First-principles data

At the PBE0 level, MgPb4Se2S3 [#44] (remark: doubtful: it includes the strain energy of another functional's geometry) shows an enthalpy of mixing ΔH_mix from the Immm end members MgPb4S5 and MgPb4Se5 of 6.726 meV per atom.